Calculated properties

pristine am-InGaZnO₄ surface, surface Zn atom (bonded to 3 O, and to Cl of the adsorbate; 1.6 Å below the adsorbate-free surface's top heavy atom) beside intact adsorbed TiCl4, adsorbed at an areal density of 0.86/nm² by HSE06 ΔSCF on r²SCAN+rVV10 geometries (remark: its lab check passed, but had no case like this; one small patch, and a learned potential made the glass) => ΔBE(Zn 2p3/2) vs. the substrate peak 0.53 eV
α-cristobalite SiO₂(101) with 4.9 Q3 silanols (single Si-OH) per nm², reaction O-VOCl2* + H2O → O-VOCl(OH)* + HCl (co-reactant's ligand exchange; following O-H* + VOCl3 → O-VOCl2* + HCl; the grafted V is bonded to one O of the surface), lateral cell area of 1.63 nm² by transition-state theory on r²SCAN+rVV10 (remark: this method missed its lab check on barriers; the products lie above the transition state) => common logarithm of the rate constant in s⁻¹ for the adsorbed reactant to cross the barrier at 300 °C 7.1, common logarithm of the rate constant in s⁻¹ for the adsorbed reactant to cross the barrier at 400 °C 7.8